First-principles data

r²SCAN run on Bi2(AsO5)(OH) [#8] finished: electron density of states mass = 0.37 m_e, effective density of conduction states at 300 K = 5.6e+18 per cm³, distance to the next conduction band = 2.16 eV, hole mass = 1.1 m_e, hole density of states mass = 1.3 m_e, effective density of valence states at 300 K = 3.8e+19 per cm³
r2SCAN+rVV10 run on Tl3Nd2HoS6 [C2/m] finished: electron density of states mass = 3.7 m_e, effective density of conduction states at 300 K = 1.8e+20 per cm³, distance to the next conduction band = 0.15 eV, hole mass = 0.36 m_e, hole density of states mass = 0.38 m_e, effective density of valence states at 300 K = 5.9e+18 per cm³
r²SCAN run on Bi5Nb2O12 [C2/m] finished: electron density of states mass = 6.9 m_e, effective density of conduction states at 300 K = 4.6e+20 per cm³, distance to the next conduction band of its spin = 0.11 eV, hole mass = 2.8 m_e, hole density of states mass = 5.7 m_e, effective density of valence states at 300 K = 3.4e+20 per cm³
r2SCAN+rVV10 run on C5H5NS [P21/c] finished: electron density of states mass = 5.6 m_e, effective density of conduction states at 300 K = 3.3e+20 per cm³, distance to the next conduction band = 0.00 eV, hole mass = 3.9 m_e, hole density of states mass = 4.6 m_e, effective density of valence states at 300 K = 2.5e+20 per cm³
r2SCAN+rVV10 run on AgGaTeS [#9] finished: electron density of states mass = 0.13 m_e, effective density of conduction states at 300 K = 1.2e+18 per cm³, distance to the next conduction band = 1.21 eV, hole mass = 0.42 m_e, hole density of states mass = 0.50 m_e, effective density of valence states at 300 K = 8.8e+18 per cm³
r2SCAN+rVV10 run on Cd2ZnTe2Se [#36] finished: electron density of states mass = 0.10 m_e, effective density of conduction states at 300 K = 8.5e+17 per cm³, distance to the next conduction band = 0.61 eV, hole mass = 0.67 m_e, hole density of states mass = 0.82 m_e, effective density of valence states at 300 K = 1.9e+19 per cm³
r²SCAN run on CsTlPuO4 [#74] finished: electron density of states mass = 9.3 m_e, effective density of conduction states at 300 K = 7.1e+20 per cm³, distance to the next conduction band of its spin = 0.00 eV, hole mass = 4.8 m_e, hole density of states mass = 9.6 m_e, effective density of valence states at 300 K = 7.4e+20 per cm³
r2SCAN+rVV10 run on InVTe3 [#11] finished: electron density of states mass = 0.51 m_e, effective density of conduction states at 300 K = 9.1e+18 per cm³, distance to the next conduction band of its spin = 0.03 eV, hole mass = 1.6 m_e, hole density of states mass = 1.7 m_e, effective density of valence states at 300 K = 5.4e+19 per cm³
r2SCAN+rVV10 run on K4Y3US8 [R-3m] finished: electron density of states mass = 1.2 m_e, effective density of conduction states at 300 K = 3.1e+19 per cm³, distance to the next conduction band of its spin = 0.00 eV, hole mass = 33 m_e, hole density of states mass = 15 m_e, effective density of valence states at 300 K = 1.5e+21 per cm³
r2SCAN+rVV10 run on Rb2SeBr2Cl4 [#139] finished: electron density of states mass = 1.2 m_e, effective density of conduction states at 300 K = 3.4e+19 per cm³, distance to the next conduction band = 1.13 eV, hole mass = 1.5 m_e, hole density of states mass = 1.7 m_e, effective density of valence states at 300 K = 5.7e+19 per cm³
r2SCAN+rVV10 run on KTl2ScCl6 [R-3] finished: electron density of states mass = 7.5 m_e, effective density of conduction states at 300 K = 5.1e+20 per cm³, distance to the next conduction band = 0.00 eV, hole mass = 3.6 m_e, hole density of states mass = 5.5 m_e, effective density of valence states at 300 K = 3.2e+20 per cm³
r2SCAN+rVV10 run on K3PaGe2Te6 [C2/m] finished: electron density of states mass = 23 m_e, effective density of conduction states at 300 K = 2.8e+21 per cm³, distance to the next conduction band = 0.05 eV, hole mass = 1.1 m_e, hole density of states mass = 3.5 m_e, effective density of valence states at 300 K = 1.6e+20 per cm³